1. a-InGaZnO₄, Ga atom (bonded to 5 O; 3.69 Å from the defect) at an O vacancy (charge 0; the missing O was bonded to 3 In and 1 Ga; nearest metals In at 1.5 Å, In at 2.1 Å, Ga at 2.5 Å, In at 2.8 Å and Ga at 3.5 Å): HSE06 on r2SCAN geometries (remark: such values missed their lab check; a learned potential made the glass) ⁷¹Ga quadrupole coupling constant (C_Q) -17.1 MHz